Crystal, Space group, System, Theory, Remark, Result
HfTiZrPd, P4mm, -, MS2, -, mean density of states in a window of roughly ±0.2 eV centred on EF 0.930 states/eV per atom; average Fermi velocity 2.955 10⁵ m/s
LuScInF7, Amm2, -, r2SCAN+rVV10, -, average volume per atom 15.1 A^3/atom
TiNiCuAl, F-43m, "+1% biaxial strain in the (001) plane, other dimensions held", r2SCAN meta-GGA, -, avg. NN distance rNN 2.576 Å; shortest Cu–X distance (X in the first shell) 2.576 Å; maximum distance from Cu to its first-shell neighbors 2.576 Å
ZrTiAg, I4mm, +2% uniaxial strain along [100], HSE06 hybrid DFT, -, average volume per atom 19.3 A^3/atom
LaY4Cd, P4/mmm, -, DFT (PBEsol), -, ρ_calc 5.648 g cm⁻³; avg. NN distance rNN 3.373 Å; unit-cell edge length a 3.593 Å; lattice constant c 13.82 Å; mean Cd-site bond distance (CN = 8) 3.196 Å
BeCdO2, P-4m2, -, SevenNet-l3i5 (machine-learned potential), -, average volume per atom 11.2 A^3/atom
Li2MgZnAs2, P-4m2, 2 + 2 superlattice, r2SCAN meta-GGA, -, ρ_calc 3.834 g cm⁻³; avg. NN distance rNN 2.602 Å; unit-cell edge length a 4.269 Å; lattice constant c 12.05 Å; average bond length from Mg to its 4 closest atoms 2.641 Å; average bond length from Zn to its 4 closest atoms 2.584 Å
CsInRuH6, P312, -, MACE-MPA-0 (machine-learned potential), without LO-TO splitting, highest optical phonon frequency at Γ 1930 1/cm
FeGa, Pm-3m, -, HSE06 hybrid DFT, "doubtful: the run may have ended in a false, metastable or unconverged electronic or spin state", magnetization M 1.43 μB/atom
SiTe2, I-42d, -, DFT-LDA, doubtful: it relaxed to a cell whose proportions differ from the given one's by over 8%, formation energy per atom 0.01 eV/atom
Pb3CdSTe3, R3m, -, DFT (PBEsol), -, stiffness matrix element C13 40.15 GPa; stiffness matrix element C33 68.84 GPa; stiffness matrix element C44 25.59 GPa; Poisson's ratio (Voigt–Reuss–Hill average) 0.322; longitudinal sound speed in the polycrystalline material 3.126 km/s; transverse wave speed cT in a polycrystalline solid 1.602 km/s
In5GaAs3Bi3, P3m1, -, DFT (PBEsol), -, wavenumber of the lowest-lying optical phonon at the Brillouin zone centre (negative if imaginary) 17.19 1/cm